Formula, Space group, System, Method, Remark, Result
Nb2CO, P-6m2, -, SevenNet-0 (machine-learned potential), -, incompressibility 243 GPa
NaCdSb, Pnma, "(010) surface, 11.8 Å film", HSE06, -, ionization potential 4.25 eV
SnCuO₂, Pm, "neutral copper vacancy (VCu) (site 2 of 3), 24-atom cell", PBE, "doubtful: the average over energy may be far from the value at the Fermi level itself, and can even change the other way", mean density of states in a window of roughly ±0.4 eV centred on EF 0.404 states/eV per atom
Y₂Bi₃SbO₈Br₂, I4mm, -, PBEsol, -, average volume per atom 16.7 Å3/atom
TiS, P63/mmc, "(10-10) surface, 8.3 Å film", LDA, -, calculated band-gap energy 0.00 eV
ScAl₃O₆, P3̄m1, "neutral scandium antisite on the aluminum site (ScAl) (5-fold site), 40-atom cell, from the pure elements", PET-OMat-S+D3(BJ) (machine-learned potential), -, formation enthalpy -0.07 eV
delta-tungsten mononitride, -, -, PBE, -, mean density of states in a window of roughly ±0.2 eV centred on EF 0.503 states/eV per atom; average band velocity magnitude at EF 7.149 10⁵ m/s
BaSr₂Ti₃O₉, P3̄m1, -, SevenNet-0 (machine-learned potential), -, incompressibility 164 GPa